| formula | symmetry | case | theory | result |
|---|---|---|---|---|
| ZnAlAsSe | R3m | - | BEEF-vdW | lowest optical phonon at the zone centre (negative if imaginary) 61.77 cm⁻¹ |
| AuAgF6 | P312 | - | GGA-PBEsol | lowest optical phonon at the zone centre (negative if imaginary) 74.84 cm⁻¹ |
| Pd3Si2 | R-3m | (0001)-plane biaxial strain: +2.4% | GGA-PBEsol | lowest optical phonon at the zone centre (negative if imaginary) 64.00 cm⁻¹ |
| ordered Sn0.5Ge2.5Pb2 | R3m | - | GGA-PBEsol | lowest optical phonon at the zone centre (negative if imaginary) 22.21 cm⁻¹ |
| MgHg3ZnTe5 | R3m | at a pressure of 1.5 GPa | GGA-PBEsol | lowest optical phonon at the zone centre (negative if imaginary) 15.35 cm⁻¹ |
| CdZnSeTe | I212121 | at a pressure of 8 GPa | PET-OMAD-S (machine-learned potential) | lowest optical phonon at the zone centre (negative if imaginary) 13.63 cm⁻¹ |
| Ga5P2As2Sb | Imm2 | - | r²SCAN | lowest optical phonon at the zone centre (negative if imaginary) 58.54 cm⁻¹; mean lattice thermal conductivity at 300 K 22.39 W/(m K); mean lattice thermal conductivity at 300 K with a single isotope of each element 22.89 W/(m K) |
| YLu3S8 | P1 | - | r²SCAN | lowest optical phonon at the zone centre (negative if imaginary) 66.73 cm⁻¹; mean electronic relative permittivity 6.411; long-wavelength refractive index (mean over directions) 2.532 |
| Ba6SrCa2Zn3 | Cmm2 | (001)-plane biaxial strain: -1.5% | GGA-PBEsol | lowest optical phonon at the zone centre (negative if imaginary) 32.95 cm⁻¹ |
| Al4NP2As | R3m | - | GFN1-xTB (tight binding) | lowest optical phonon at the zone centre (negative if imaginary) 49.45 cm⁻¹ |
| CoNiAg | I4mm | - | r²SCAN | lowest optical phonon at the zone centre (negative if imaginary) 112.7 cm⁻¹ |
| La2Al2Se | R-3m | - | GGA-PBEsol | lowest optical phonon at the zone centre (negative if imaginary) 103.5 cm⁻¹; resistivity from phonons at 300 K (in the basal plane) 41.94 μΩ cm; resistivity from phonons at 300 K (along c) 42.39 μΩ cm; electron-phonon coupling constant λ 0.253; electrons' mean free path at 300 K 9.791 nm |